## InTaSe$_{2}$ (space group P$\bar{6}$m2, no. 187), wavelength: 633, thickness: 10
r²SCAN+rVV10, for the best-conducting or the mean polarisation results
remark: above a zero of ε1 at 1.68 eV that is too damped to count
first plasmon energy E$_{p}$ (best-conducting or mean polarisation): 8.78 eV